Simulation summary

At the HSE06 hybrid DFT level, V_Si close to the interface of Si grown pseudomorphically on Si₀.₇₅Ge₀.₂₅(001) (Δz = 7.4 Å into Si from interface 1, site with coordination 4 (all Si)) (remark: one site in one model; one charge is only metastable; this method missed its lab check) shows an ε(+2/+1) − E_VBM, Si₀.₇₅Ge₀.₂₅ of -0.13 eV, an E_C − E_t (+2/+1, Si₀.₇₅Ge₀.₂₅) of 1.14 eV, a trap energy E_T − E_V for the +2/+1 transition, referenced to the Si valence band of 0.03 eV, a distance of the (+2/+1) trap level below E_C of Si of 0.95 eV, an ε(+1/0) − E_VBM, Si₀.₇₅Ge₀.₂₅ of -0.05 eV and an E_C − E_t (+1/0, Si₀.₇₅Ge₀.₂₅) of 1.06 eV.
According to harmonic transition-state theory on RPBE//rev-vdW-DF2, the dissociation of SiCl₂* into SiCl* and Cl* on the Si-terminated Mo₃Si(110) surface precovered with 14.8 Si atoms/nm² (lateral cell area: 1.35 nm²) (remark: the layer has a lower arrangement that the search missed) has a log10 of the reaction probability per incident gas molecule at 300 °C of -1.0.
At the r2SCAN meta-GGA level, the F-43m AlSb host with cadmium incorporated at 1.56% of the aluminum lattice positions (2.7×10²⁰ cm⁻³) (periodically arranged neutral impurities, cell dimensions from r2SCAN+rVV10 for the undoped crystal, no spin-orbit interaction) (remark: not checked against measurements) shows a free-hole-to-acceptor ratio p/N_A of 1.
At the r2SCAN meta-GGA level, Fe migration by the vacancy mechanism in Hf (P63/mmc) (on Hf's site, paired with a vacancy of Hf) (remark: not checked against measurements) shows a migration barrier within the (001) plane of 0.87 eV, an upper bound on the migration barrier for three-dimensional diffusion of 0.89 eV, a highest saddle-point energy for solute jumps, relative to the most stable solute–vacancy pair of 0.87 eV and an E_b(solute–vacancy), with E_b > 0 for attraction of 0.05 eV.
At the harmonic transition-state theory on RPBE//rev-vdW-DF2 level, SiH₄* → SiH₃* + H* on I-precovered, Si-terminated TaSi₂(101̄2) (6.5 I/nm²) (lateral cell area: 1.53 nm²) (remark: the surface itself rearranges; an adsorbed state may be short-lived; the barrier may be far too high, as the path may not begin at the reactant's lowest pose; the layer rearranges into a higher form than its reference, and a lower one may exist; the search may have missed a lower arrangement of the layer; getting through the layer probably has a higher barrier) shows a log10(k_f/s⁻¹) at 200 °C of -8.1, a log10(k_f/s⁻¹) at 300 °C of -5.0 and a log10(k_f/s⁻¹) at 400 °C of -2.7.
According to r²SCAN ΔSCF on r²SCAN+rVV10 geometries, a surface O atom (bonded to 2 H; accepting an H bond from O, donating an H bond to F; 0.2 Å below the adsorbate-free surface's top heavy atom) beside reacted HF (split into F (on Ga) and H2O (with OH from the slab, with no bond to the surface)) on hydroxylated β-Ga2O3(010), with 5.8 terminal OH and 5.8 bridging OH per nm² (coverage 0.73 per nm²) (remark: its lab check passed, but had no case like this; other products may be lower) has an E_B(O 1s) (adsorbate-free surface E_vac = 0, calibrated to one experimental line) of 539.03 eV, an O 1s core-level shift with respect to the substrate line of 3.29 eV, an O 1s initial-state shift vs. the substrate line of 1.37 eV and a core-hole screening contribution to the O 1s BE shift relative to the substrate signal of 1.92 eV.
At the DD-r²SCAN + one-dimensional multiphonon theory with HSE06 coupling level, B on Si's site next to a vacancy of N in β-Si3N4 (P63/m) (on the N site with 3 Si neighbours at a mean 1.73 Å, net spin 1 μB at charge -1 and 0 μB at charge -2) (remark: one charge is never the lowest (negative U); the pair isn't bound at some charges; one vibration describes it poorly; such values missed their lab check badly, and real capture can be far faster) shows a σ_n (direct multiphonon, 300 K, q = -1) of 8.3e-17 cm².
At the r²SCAN+rVV10 level, the surface obtained by adsorbing 7.0 HF per nm² on the bare (001) face of anatase TiO₂ (A = 1.28 nm² per surface cell) (remark: a rebuilt layer, which a real surface needn't reach; the starting surface has a lower form) shows a mean net atomic charge (Bader) of added H with 1 O neighbors of 0.62 e and a mean H-O bond length for added H bonded to 1 O of 0.976 Å.
At the r²SCAN+rVV10 level, the etch step (*N)(*O)2Si(NH2) + HF(g) → (*N)(*O)2SiF + NH3(g) (HF replacing NH2, with a neighbouring group of the surface as the proton's relay) on amorphous Si₂N₂O with NH₂, OH and NH surface densities of 1.7, 3.4 and 3.4 nm⁻², respectively (Si site with initial bond lengths Si-O 1.63, 1.64 Å and Si-N 1.71, 1.72 Å, breaking the 1.71 Å bond, 1.18 nm² cell) (remark: this method missed its lab check on barriers; its edge-sharing tetrahedra may be unusually reactive; one patch of a glass that a learned potential made; one site of one small amorphous model; the surface is metastable, as it has a lower form) shows an activation energy from the adsorbed state of 0.70 eV, a barrier height relative to the separated reactants of -0.29 eV and a reverse activation barrier measured from an intermediate state of 1.07 eV.
According to transition-state theory on PBEsol, a single Mn atom adsorbed on Ru(101̄0) (remark: the same calculation in r2SCAN+rVV10 missed its lab check on barriers; only a scale, as the barrier is under 3 kT) has an adatom hop rate per path along the easy diffusion direction at 400 °C of 3.1e+11 s⁻¹.
According to DFT (PBEsol), interstitial-O-containing asymmetric Σ27 GB in bcc W, planes (1 4̄ 1)/(1̄1 4̄ 5), misorientation angle 35.4° (MLFF-screened site, rank 63 out of 88 counting from the most stable, areal solute concentration 0.78 atoms/nm²) (remark: not checked against measurements) has a segregation energy, E_seg = E(segregated) − E(most stable site in bulk W) of -0.90 eV.
At the LAK on r²SCAN geometries level, an O atom (bonded to 2 Ga and 1 Zn; 3.35 Å from the defect) at an O vacancy (charge +2; the missing O was bonded to 1 Ga and 2 Zn; nearest metals Zn at 2.5 Å, Zn at 2.5 Å, Ga at 2.8 Å, Ga at 3.1 Å and Ga at 3.4 Å) in amorphous gallium zinc oxide with an atomic Ga:Zn ratio of 1:1 (remark: such values missed their lab check; a learned potential made the glass; includes a lasting rearrangement of the glass) shows a nuclear quadrupole coupling constant C_Q of ¹⁷O of 3.52 MHz.
At the r²SCAN+rVV10//rev-vdW-DF2 level, the reaction Pt(CO)* → Pt* + CO* on Si-terminated PtSi(011) (axes b < a < c) precovered with 15.8 Si per nm² (1.58 nm² cell) (remark: the same calculation in rev-vdW-DF2 missed its lab check on clean surfaces' barriers; the search may have missed a lower arrangement of the layer) shows a coverage-induced shift of the transition-state energy from its clean-surface value, both relative to the gas phase of -0.98 eV.
At the r²SCAN+rVV10 level, an arsenic dangling bond backed by two Ga atoms and one As atom, near an Al₂O₃/GaAs(001) (As-terminated) interface (1.6 Å into the GaAs from interface 2, the lower As-terminated (001) face of GaAs against Al2O3, total charge 0, reaction: As• + NH3 → As-NH2 + H) (remark: one path at one site in one model; the released atom ends up bonded, not free; an end point may not be fully relaxed; the bonds that change differ from those named; the path dips below its start; the reactants have a lower arrangement; not checked against measurements) shows a ΔE_rxn of -0.58 eV.
At the HSE06 hybrid DFT level, the O interstitial near the amorphous Al₂O₃/bixbyite In₂O₃(001) interface (2.7 Å into the amorphous Al2O3 from interface 2, bonded to 1 Al + 1 In + 1 O at charge +2, bonded to 2 Al + 2 In at charge -2, Fermi level at the VBM of bixbyite In2O3, against O2 molecules) (remark: one site in one model; the defect moves or rebonds away from this site; not converged with the cell's size; its depth differs with its charge; not checked against measurements) shows a ΔE_f, charge state -1 of 3.50 eV.
According to PBEsol ΔSCF on r²SCAN+rVV10 geometries, a Sn atom (bonded to 3 Cl, and to 2 O of the surface) of intact adsorbed SnCl4 on bare alpha-Al₂O₃ (0001) (surface concentration Γ = 0.73 nm⁻²) (remark: not checked against measurements; partly dissociated, with a bond stretched by over 18%; at best metastable, as a reacted form is lower; less sure, as electrons probably drifted into a level that the hole pulls down) has an E_B(Sn 3d5/2) − E_B(Sn 3d5/2 of Sn bonded to 4 Cl in gas-phase SnCl₄) of -2.32 eV.
At the r²SCAN+rVV10 level, the reaction Zr* + 4 F* + 3 HNMe2(g) → Zr vacancy + ZrF(NMe2)3(g) + 3 HF(g) at a top Zr atom (originally bonded to 6 F) on amorphous ZrF₄ model (A = 1.39 nm² per surface cell) (remark: this method missed its lab check on which materials etch; one site of one small amorphous model) shows an overall reaction energy per atom removed of 6.52 eV.
According to r²SCAN+rVV10, the reaction Si-N + HBr → Si-Br + H-N of one molecule with one Si-N bond in amorphous Hf2Si2O5N2 (at one 1.78 Å bond picked for a low transition state, with the attacked Si bonded to 2 O and 2 N, and the leaving N to 1 Si and 3 Hf at angles of 98°, 112° and 136° to the bond, with the molecule beside it, before it reacts) (remark: a learned potential made the glass; other bonds change too) has a Bader charge on the attacked Si atom of 3.15 e, an AIM charge on the departing nitrogen atom of -1.99 e, a Bader charge q of the Br from the incoming molecule of -0.20 e and a Bader charge on the transferred H atom of 0.24 e.
According to r2SCAN meta-GGA, an In atom (bonded to 6 O; to 4 O without the defect; 2.60 Å from the defect) at interstitial H (charge +1; as a hydroxyl; nearest metals Zn at 2.4 Å, Zn at 2.5 Å, In at 2.6 Å, In at 2.9 Å and Zn at 2.9 Å) in amorphous In-Zn oxide (In:Zn = 1:3) (remark: not checked against measurements; a learned potential made the glass; includes a lasting rearrangement of the glass; without the cell's charged background, about 0.2 eV higher per unit of positive charge; with the core hole its sign may differ) has an initial-state In 1s binding energy relative to the average for indium in the defect-free film of -0.46 eV and an In 1s binding energy shift without final-state effects, relative to the same atom in the absence of the defect of -0.49 eV.
According to rev-vdW-DF2, the band of the umbrella of CH3 bonded to N (2 modes per cell) at the reacting site before the step NMe2* → MeN=CH2* + H* (earlier: NMe2 is adsorbed alone) on bare Mo(110) (1.1 nm² cell) (remark: such values missed their lab check in r2SCAN+rVV10) has an intensity-weighted band center in the harmonic approximation of 1404 cm-1.
According to PBEsol ΔSCF on r²SCAN geometries, the F-vacancy pair (F_O–Va_Ge) in α-quartz GeO₂ (#152) (charge -3, atom: O with 2 Ge at 1.75 to 1.90 Å, part of the defect) (remark: such values missed their lab check; an unsure alignment) has a ΔBE(O 1s) vs. defect-free bulk of -2.84 eV.
According to r²SCAN on r²SCAN+rVV10 geometries, a surface C atom (bonded to 3 H, and to Cl of the adsorbate; 0.4 Å above the adsorbate-free surface's top heavy atom) beside reacted BCl3 (split into BCl2 (on O) and CH3Cl (with CH3 from the slab, with no bond to the surface)) on α-cristobalite SiO₂(101) slab carrying 4.9 OCH₃ per nm² of surface (surface concentration Γ = 0.61 nm⁻²) (remark: other products may be lower) has a net Bader charge of the carbon atom in the ground state of 0.13 e and a net Bader charge of the core-ionized carbon atom, core-hole charge included of -0.88 e.
According to r²SCAN+rVV10, a surface Zr atom (bonded to 6 O, and to C of the adsorbate; 0.7 Å below the adsorbate-free surface's top heavy atom; one of 2 alike) beside the adsorbed product of the step ZnEt* → Zn* + Et* (earlier: ZnEt2 dissociates at its bond to Et) on bare m-ZrO₂(1̄11) surface (surface concentration Γ = 0.75 nm⁻²) (remark: the product may have lower forms) has a minimum bond distance r_min(Zr–O) of 2.14 Å, a maximum bond distance r_max(Zr–O) of 2.36 Å and a d(Zr–C_ads) of 2.27 Å.
At the r²SCAN molecular dynamics level, the recoil ejection of H from the surface of Si₀.₅Ge₀.₅(100):OH,H with OH at the Si and H at the Ge of each dimer, alternating sides of the row (single recoil event of 3.315 eV, H knocked outward at 0° to the surface normal, starting 0.64 Å below the highest atom, 1 H-Ge bond to the substrate, 1.22 nm² supercell at 0 K) shows a mag. moment on the H (atomic spheres, 2.26 fs) of 0.00 Bohr magnetons, a mag. moment on the H (atomic spheres, 5.22 fs) of 0.00 Bohr magnetons, a mag. moment on the H (atomic spheres, 9.55 fs) of 0.32 Bohr magnetons and a mag. moment on the H (atomic spheres, 15.58 fs) of 0.35 Bohr magnetons.